First-principles data

NiCp(NO) adsorbed on Ni-terminated δ-Ni2Si(100) (axes b < a < c) precovered with 22.9 Ni per nm², supercell area of 1.05 nm² by rev-vdW-DF2 => nitrogen–oxygen bond length in the adsorbate 1.22 Å